compound; symmetry; method; result
F6KMo; Immm; r2SCAN+U; volume 23.3 Å³/atom
GaRh5Sc2; Pbam; r2SCAN; "electrons per atom (filled shells, Sc 3d) 1.8; band centre from the Fermi level (filled shells, Sc 3d) -2.47 eV; electrons per atom (filled shells, Rh 4d) 8.3; band centre from the Fermi level (filled shells, Rh 4d) -2.37 eV; electrons per atom (filled shells, Ga 4s) 1.1; band centre from the Fermi level (filled shells, Ga 4s) -7.12 eV"
MgMnSe2; Pna2_1; r2SCAN+rVV10; "elastic constant (C44) 13.4 GPa; elastic constant (C55) 13.6 GPa; elastic constant (C66) 14.6 GPa"
La3NiCu2; Pnma; r2SCAN; volume 24.5 Å³/atom
In3Pd4Sr2; Cmce; r2SCAN; "mean Bader basin volume (Sr) 18.8 Å³; mean Bader basin volume (Pd) 23.7 Å³; mean Bader basin volume (In) 21.5 Å³"
Cs4SrSn3Se9; R3; r2SCAN+rVV10; "energy above hull 0.0 meV/atom; cohesive energy 3.50 eV/atom; density 4.72 g/cm³; formation energy with spin-orbit coupling -1.159 eV/atom"
BaLaMg2; P4/mmm; r2SCAN; "width of hyperbolic range 0.00 eV; mean interband ε2 from 800 to 2500 nm 30"
PPdSi; C2/m; r2SCAN; "mean Bader charge (Pd) -0.31 e; mean Bader charge (Si) 1.55 e; mean Bader charge (P) -1.24 e"
Ca6CrLa2Mn7O24; P-1; r2SCAN+U; "electrons per atom (filled shells, Cr 3d) 4.1; band centre from the Fermi level (filled shells, Cr 3d) -2.53 eV; electrons per atom (filled shells, O 2p) 5.0; band centre from the Fermi level (filled shells, O 2p) -3.35 eV"
AsB2Pd8; C2/m; r2SCAN; energy of formation -0.22 eV/atom
GeLa2Zn2; C2/m; r2SCAN; "nearest neighbours (Zn–Ge) 2.57 Å; nearest neighbours (La–Zn) 3.13 Å"
AgFe4Pd5; P4/mmm; r2SCAN; "interband ε2 (3 eV) 13; interband ε2 (5 eV) 5.5"